DFT results

amorphous InGaZnO<sub>4</sub> generated with a cooling rate of 270 K/ps, Zn atom (bonded to 4 O; to 3 O without the defect; 3.22 Å from the defect) at an O vacancy (charge 0; the missing O was bonded to 2 In and 1 Ga; nearest metals Ga at 1.1 Å, In at 2.0 Å, In at 3.0 Å, Zn at 3.2 Å and In at 3.6 Å) | HSE06 on r2SCAN geometries (remark: such values missed their lab check; a learned potential made the glass; includes a lasting rearrangement of the glass) | ⁶⁷Zn quadrupolar coupling constant C_Q: 12.1 MHz